Crystal; Symmetry; System; Functional; Result
TlGe3SbTe5; R3m; -; HSE06; calculated Eg 0.6 eV
Cu2ZnSnTe3Se; Cm; -; r2SCAN; "G 25 GPa; modulus of elasticity 64 GPa"
PdSnSe2; R-3m; spin-orbit: if heavy; the Boltzmann equation for a metal (on r2SCAN's electron-phonon coupling, with PBEsol's spin-orbit correction); "resistivity due to phonon scattering at 300 K, calculated with the r2SCAN functional and any correction for spin-orbit interaction 39.67 μΩ-cm; phonon-limited electrical resistivity at 300 K in the lowest-resistivity direction 38.04 μΩ-cm; ratio of the largest to the smallest principal resistivity 1.07; electronic mean free path ℓ at T = 300 K from r²SCAN, with any spin–orbit coupling correction included 2.8 nm; Drude relaxation time at 300 K (r2SCAN, with any spin-orbit correction) 3.3 fs; r2SCAN square-wire resistivity ρ (w = 8 nm, T = 300 K, any SOC correction included) 50.9 μΩ-cm"
CuGeO3; R-3; -; r2SCAN+U; "MFP above which phonons contribute half of κL at 300 K from the Boltzmann transport equation with r²SCAN+U 39.6 nm; 4-phonon to total scattering rate ratio τ_4ph⁻¹/τ_tot⁻¹ for heat-carrying modes (phonon BTE, r2SCAN+U, 300 K) 28.3 %"